SrCa$_{2}$(TeO$_{3}$)$_{3}$ [P2$_{1}$]
functional: DFT-HSE06
computed E$_{g}$: 4.61 eV

SrRu2Ga2B [P4/mmm]
functional: DFT-r2SCAN
average Bader charge of Sr: 1.37 e
average Bader charge of Ru: -0.49 e
average Bader charge of Ga: -0.03 e
average Bader charge of B: -0.34 e

La$_{5}$Ru$_{3}$Ge$_{2}$ [I2$_{1}$3]
functional: DFT-r2SCAN
interband imaginary permittivity ε″ at 3 eV: 17
interband imaginary permittivity ε″ at 5 eV: 9.2

La$_{4}$Cu$_{3}$Sb$_{8}$ [I-42m]
functional: r2SCAN+rVV10
average Bader charge of La: 1.51 e
average Bader charge of Cu: -0.18 e
average Bader charge of Sb: -0.69 e

AuRhTe4 [C2/m]
functional: r2SCAN+rVV10
n(Au 5d) per atom summed over filled states: 9.6
occupied Au 5d band centre relative to E$_{F}$: -4.85 eV
n(Rh 4d) per atom summed over filled states: 8.3
occupied Rh 4d band centre relative to E$_{F}$: -2.82 eV
n(Te 5s) per atom summed over filled states: 1.9
occupied Te 5s band centre relative to E$_{F}$: -11.68 eV

HgSbF$_{6}$ [P4$_{2}$/mcm]
functional: DFT-HSE06
computed E$_{g}$: 1.11 eV

KTl$_{3}$U$_{2}$S$_{6}$ [C2/m]
functional: r2SCAN+rVV10
n(K 3p) per atom summed over filled states: 6.0
occupied K 3p band center relative to the valence band maximum: -13.76 eV
n(Tl 6s) per atom summed over filled states: 1.9
occupied Tl 6s band center relative to the valence band maximum: -5.07 eV
n(Tl 6p) per atom summed over filled states: 0.9
n(U 6d) per atom summed over filled states: 2.3

PtSc$_{6}$I$_{10}$ [P-1]
functional: r2SCAN+rVV10
volume: 32.6 Å3/atom

thortveitite-type Sc$_{2}$Si$_{2}$O$_{7}$
functional: DFT-HSE06
computed E$_{g}$: 6.39 eV

Sc$_{5}$Al$_{2}$Bi [I4/mcm]
functional: DFT-r2SCAN
real relative permittivity (n² − k²) at 633 nm: -2.1
imaginary part of the dielectric function at 633 nm: 15

BaYAuSi$_{3}$ [Fmmm]
functional: DFT-r2SCAN
interband imaginary permittivity ε″ at 0.5 eV: 22
interband imaginary permittivity ε″ at 0.75 eV: 14
interband imaginary permittivity ε″ at 1 eV: 8.9
interband imaginary permittivity ε″ at 1.25 eV: 8.0
interband imaginary permittivity ε″ at 1.5 eV: 15
interband imaginary permittivity ε″ at 2 eV: 19

FrV(SO4)2 [P-3]
functional: r2SCAN+U
V spin moment magnitude (with SOC): 1.58 μ_B
spin contribution to the total magnetic moment with SOC: 2.00 μB per formula unit

GdPd$_{2}$Ga [Pnma]
functional: DFT-r2SCAN
d ln μ/d ln V of the magnetic moment μ: 0.01
incompressibility K: 113 GPa

C$_{9}$H$_{8}$N$_{2}$O$_{2}$S [P2$_{1}$]
functional: r2SCAN+rVV10 shifted to the HSE06 gap
static index of refraction (electronic only): 1.80
high-frequency dielectric constant: 3.25
refractive index at 589 nm: 1.85
birefringence Δn at long wavelengths: 0.064
double refraction for 589 nm light: 0.061
ν$_{d}$: 23

CoRh4Pt [P4/mmm]
functional: DFT-r2SCAN
average volume of cobalt atoms by Bader partitioning: 10.4 Å3
average volume of rhodium atoms by Bader partitioning: 14.0 Å3
average volume of platinum atoms by Bader partitioning: 15.4 Å3

Cs$_{3}$AsCl$_{6}$ [P2$_{1}$/c]
functional: r2SCAN+rVV10
out-of-plane hole effective mass (⊥ ab): 1.9 m₀
hole effective mass along the b axis: 2.2 m₀
hole mass along the a-axis: 2.4 m₀

La$_{2}$Pt$_{8}$Ge [Amm2]
functional: DFT-r2SCAN
spectral width of the hyperbolic regime: 0.00 eV
absorptive part ε$_{2}$ of the interband dielectric function averaged from 800 to 2500 nm: 42

La$_{2}$Pd$_{2}$Al [P4/mbm]
functional: DFT-r2SCAN
average Bader charge of La: 1.40 e
average Bader charge of Pd: -1.28 e
average Bader charge of Al: -0.23 e

La$_{4}$Ni$_{3}$Sb$_{8}$ [I-42m]
functional: r2SCAN+rVV10
n(La 5d) per atom summed over filled states: 2.3
occupied La 5d band centre relative to E$_{F}$: -2.59 eV
n(La 4f) per atom summed over filled states: 0.2
occupied La 4f band centre relative to E$_{F}$: -1.70 eV
n(Ni 3d) per atom summed over filled states: 8.9
occupied Ni 3d band centre relative to E$_{F}$: -1.82 eV

FeNi$_{3}$Rh [P1]
functional: DFT-r2SCAN
ħω_p: 4.55 eV
root-mean-square Fermi velocity: 3.36 ×10⁵ m/s
electrical resistivity times electron MFP: 10.7 ×10⁻¹⁶ Ω m²
plasma frequency along the direction where it is lowest: 4.14 eV
largest principal value of ω$_{p}$: 4.94 eV
electrical resistivity times electron mean free path (ρ·λ) for transport along the best axis: 8.95 ×10⁻¹⁶ Ω m²

Rb$_{2}$U$_{2}$VSe$_{6}$ [C2/m]
functional: DFT-HSE06
computed E$_{g}$: 1.67 eV

HfTa2Ru3 [Cmmm]
functional: DFT-r2SCAN
average volume of hafnium atoms by Bader partitioning: 12.4 Å3
average volume of tantalum atoms by Bader partitioning: 13.8 Å3
average volume of ruthenium atoms by Bader partitioning: 18.8 Å3

Ca3Y3MnS8 [R-3m]
functional: DFT-r2SCAN
Ca 3d contribution to N(E$_{F}$) in states per eV per Ca atom: 0.26
Y 4d contribution to N(E$_{F}$) in states per eV per Y atom: 0.58
Mn 3d contribution to N(E$_{F}$) in states per eV per Mn atom: 0.054
S 3p contribution to N(E$_{F}$) in states per eV per S atom: 0.023

Na$_{2}$PtO$_{2}$ [Immm]
functional: r2SCAN shifted to the HSE06 gap
optical absorption edge at 1 μm⁻¹ (direct transitions only): 3.32 eV
computed blueshift of the absorption onset from the bandgap: 0.23 eV
optical absorption edge at 10 μm⁻¹ (direct transitions only): 3.60 eV
optical absorption coefficient for vertical transitions at a wavelength of 589 nm: 0.00 per μm
limiting efficiency of a 0.5-micrometre-thick solar cell based on the direct absorption spectrum: 2.0 %

MgSc$_{2}$Se$_{3}$ [Immm]
functional: DFT-r2SCAN
abs(C$_{Q}$) for Sc: 1.69 MHz
highest-frequency Sc NQR line: 0.328 MHz

CaCo$_{2}$SiAs [I4mm]
functional: DFT-r2SCAN
ħω_p: 3.15 eV
root-mean-square Fermi velocity: 3.43 ×10⁵ m/s
electrical resistivity times electron MFP: 18.1 ×10⁻¹⁶ Ω m²
plasma frequency along the direction where it is lowest: 3.02 eV
largest principal value of ω$_{p}$: 3.39 eV
electrical resistivity times electron mean free path (ρ·λ) for transport along the best axis: 17.4 ×10⁻¹⁶ Ω m²

AgB$_{2}$PO$_{6}$ [C2/c]
functional: r2SCAN+rVV10
electron effective mass in a direction tilted 7 degrees from the perpendicular to the ab plane: 0.72 m₀
effective mass of electrons along the crystallographic b axis: 0.95 m₀
electron mass 7° off the a-axis: 1.3 m₀

Ga2TeSeS [Cc]
functional: r2SCAN+rVV10
incompressibility K: 32.3 GPa

RbK3Au2As2 [Pm]
functional: r2SCAN+rVV10
ΔE$_{f}$: -0.59 eV per atom

LiInSe2 [R-3m]
functional: DFT-r2SCAN
rigidity modulus: 29.6 GPa
Young's modulus E: 72.8 GPa
Poisson's ratio ν: 0.23
density ρ: 5.35 g/cm³
incompressibility K: 43.8 GPa
elastic anisotropy (universal index): 0.43
experimental value: LiInSe2 (orthorhombic, Pna21): density = 4.47 g/cm³

ZrFe$_{5}$Ga$_{7}$ [Imm2]
functional: DFT-r2SCAN
ħω_p: 3.27 eV
root-mean-square Fermi velocity: 3.63 ×10⁵ m/s
electrical resistivity times electron MFP: 19.7 ×10⁻¹⁶ Ω m²
plasma frequency along the direction where it is lowest: 3.08 eV
largest principal value of ω$_{p}$: 3.48 eV
electrical resistivity times electron mean free path (ρ·λ) for transport along the best axis: 17.8 ×10⁻¹⁶ Ω m²

Rb$_{4}$CoH$_{6}$ [Im-3m]
functional: DFT-r2SCAN
real relative permittivity (n² − k²) at 633 nm: 1.6
imaginary part of the dielectric function at 633 nm: 0.63